First-principles data

Nb2LuLaS8 [I-4] by TM (remark: doubtful) -> electron effective mass 1.43 m₀
Ca5As8 [C2/m] by DFT (PBEsol) -> electron effective mass 0.37 m₀
InPtZrLi [F-43m] by DFT (PBEsol) -> bulk modulus B0 134 GPa
PtRu4Ti3 [Pmmm] by DFT (PBEsol) -> density of electronic states g(E) within roughly 0.2 eV on either side of the Fermi level 0.628 states/eV per atom
Si5Sn [P3m1] by HSE06 hybrid DFT -> theoretical minimum direct energy gap 1.012 eV, hole eff. mass (directional harmonic avg.) 0.197 m₀, GH 57.52 GPa, Hill-averaged Young's modulus 140.5 GPa, single-crystal elastic constant C11 166.1 GPa, single-crystal elastic constant C12 45.04 GPa
AlTa2 [Fmmm] by DFT (PBEsol) -> electron-phonon coupling parameter 0.514, electron mean free path at 300 K 5.789 nm
CoB [P63/mmc], on the lattice of IrB by AM05 -> theoretical VBM–CBM gap 0.00 eV; vs experiment: unstrained CoB (Pnma): band gap = 0 eV (a metal, no gap)
Cd3HgSSe3 [Cm] by HSE06 hybrid DFT -> heat of formation -0.65 eV atom⁻¹
Cu2SmGe2 [I4/mmm] by HSE06 hybrid DFT (remark: not the ground state) -> theoretical VBM–CBM gap 0.00 eV
ZnHfMg [I4mm] by DFT (PBEsol) -> average volume per atom 18.5 Å3/atom
Ba2AlTaO6 [Fm-3m] by PET-OMAD-S (machine-learned potential) -> bulk modulus B0 168 GPa
GaInCu2Se4 [I-4] by r²SCAN0 -> theoretical minimum direct energy gap 3.264 eV
CuNb2CS2 [P3m1], external pressure of 10 GPa by DFT (PBEsol) -> density of electronic states g(E) within roughly 0.2 eV on either side of the Fermi level 0.276 states/eV per atom
LuBa2PO6 [Fm-3m] by DFT-LDA -> lowest q = 0 optical phonon frequency ν_opt (minus sign if imaginary) 141.7 cm-1
AlCuPtZr [F-43m] by HISS -> density of electronic states g(E) within roughly 0.2 eV on either side of the Fermi level 0.176 states/eV per atom, average Fermi velocity 4.211 10⁵ m/s
CaCuF4 [P21/c] by SevenNet-l3i5 (machine-learned potential) (remark: without LO-TO splitting) -> top zone-centre optical mode 478 cm-1
Pb2Zn2SSe3 [Pm] by optPBE-vdW -> hole eff. mass (directional harmonic avg.) 0.344 m₀
Ta3W2Mo [P2/m] by EAM (force field) -> lowest q = 0 optical phonon frequency ν_opt (minus sign if imaginary) 79.32 cm-1
BeLiAs [P6_3mc] by DFT (PBEsol) -> lowest q = 0 optical phonon frequency ν_opt (minus sign if imaginary) 138.5 cm-1
ScYLa2O6 [P1] by DFT (PBEsol) -> GH 50.21 GPa, Hill-averaged Young's modulus 134.2 GPa, frequency of the highest optical mode at Γ in the computed cell 583.8 cm-1, mixing energy relative to Y3ScO6 and La3ScO6 in the R-3 structure 11.02 meV atom⁻¹, νH 0.337, longitudinal sound speed in the polycrystalline material 6.090 km/s
SnGeTiO6 [P312] by r2SCAN meta-GGA -> average volume per atom 10.5 Å3/atom
Ag2MnInO4 [C2/m] by HISS -> largest local magnetic moment (spin contribution) 3.548 μB
Rh2Mo [Immm] by MACE-MPA-0 (machine-learned potential) -> GH 126.2 GPa, Hill-averaged Young's modulus 325.6 GPa, νH 0.290, longitudinal sound speed in the polycrystalline material 6.113 km/s, speed of sound (shear waves, polycrystal) 3.324 km/s, elastic-constant Debye temperature TD 451.4 K
Ga2In2Sb3As [P3m1] by PET-MAD-S 1.6 (machine-learned potential) -> GH 24.37 GPa, Hill-averaged Young's modulus 62.33 GPa, single-crystal elastic constant C11 78.55 GPa, single-crystal elastic constant C12 31.39 GPa, single-crystal elastic constant C13 25.84 GPa, single-crystal elastic constant C33 101.4 GPa
KBaSeI [P4/mmm] by DFT-LDA (remark: doubtful) -> electron effective mass 0.41 m₀
CdRbP [P6_3/mmc] by r²SCAN+rVV10+SOC -> electron effective mass 0.08 m₀
CdLiRbTe2 [I-4m2] by revM11 -> theoretical minimum direct energy gap 6.209 eV
silver zinc phosphate [I-4], -1.6% (001) biaxial strain by HSE06 hybrid DFT -> theoretical minimum direct energy gap 4.359 eV, E_strained − E_unstrained 1.446 meV atom⁻¹, direction-averaged in-plane stress σip (positive for tension) -0.995 GPa
ReFePd [P3m1] by PET-OMat-S (machine-learned potential) (remark: not the ground state) -> single-crystal elastic constant C44 92.64 GPa, νH 0.257, longitudinal sound speed in the polycrystalline material 4.819 km/s, speed of sound (shear waves, polycrystal) 2.755 km/s, elastic-constant Debye temperature TD 382.3 K
AgCd3Nb5Ta [Amm2] by DFT-LDA -> density of electronic states g(E) within roughly 0.4 eV on either side of the Fermi level 0.664 states/eV per atom
Al7P3As4 [R3m] by DFT (PBEsol) -> single-crystal elastic constant C13 41.55 GPa, single-crystal elastic constant C33 151.5 GPa, single-crystal elastic constant C44 36.95 GPa, νH 0.272, empirically predicted hardness HV 6.349 GPa, longitudinal sound speed in the polycrystalline material 6.512 km/s
IrBaGe2 [R-3m] by DFT (PBEsol) -> density of electronic states g(E) within roughly 0.2 eV on either side of the Fermi level 0.610 states/eV per atom, average Fermi velocity 4.116 10⁵ m/s, GH 34.23 GPa, Hill-averaged Young's modulus 90.55 GPa, single-crystal elastic constant C11 163.5 GPa, single-crystal elastic constant C12 82.05 GPa